First-principles data

Na2Li2CaP2 (sodium lithium calcium phosphide) (space group R-3m); hybrid DFT (HSE06); E_form: -0.76 eV/atom